First-principles data

Ti3CuAl2 (P2/m, monoclinic) by EAM (force field) → Voigt–Reuss–Hill shear modulus 32.71 GPa, Young's modulus (Voigt–Reuss–Hill average) 88.44 GPa, Poisson's ratio νH in the Hill approximation 0.352, vL (polycrystal) 5.711 km s⁻¹, isotropic aggregate VS 2.730 km s⁻¹, θD from elastic constants 359.3 K